## TaMo2CrN4 (P3m1), at 9 GPa
PBEsol results
remark: doubtful
density of states within about 0.2 eV of the Fermi energy: 0.382 states/eV per atom

## rhombohedral HgPbTe$_2$ (R$\bar{3}$m, No. 166)
r²SCAN results
density of states within about 0.2 eV of the Fermi energy: 0.309 states/eV per atom
avg. Fermi velocity v$_F$: 6.139 10⁵ m/s

## cubic Ru$_3$Ag (Pm$\bar{3}$m, No. 221), at the lattice parameters of Ru$_3$Rh
r²SCAN results
density of states within about 0.2 eV of the Fermi energy: 0.930 states/eV per atom
avg. Fermi velocity v$_F$: 4.685 10⁵ m/s
spin polarization near the Fermi level: 3.41 %
largest single-site spin moment (m$_{max}$): 0.955 μB

## Heusler MnCo2Sb (Fm-3m)
rSCAN results
remark: doubtful
density of states within about 0.2 eV of the Fermi energy: 0.197 states/eV per atom
spin polarization near the Fermi level: 99.83 %